{"compound": "cubic Laves phase W2Hf", "method": "DFT-PBEsol", "E_f [eV per atom]": -0.16}
{"compound": "tetragonal WSiAs", "space_group": "P4/nmm", "method": "DFT (r2SCAN)", "DOS within ~0.2 eV of EF [states/eV per atom]": 0.483}
{"compound": "hexagonal Al4CrB10", "space_group": "P6/mmm", "method": "DFT-PBE", "a-axis lattice constant [Å]": 2.994, "c [Å]": 16.21}
{"compound": "orthorhombic Al4PAs3", "space_group": "Pmm2", "method": "PBE0", "calculated direct band gap [eV]": 2.787}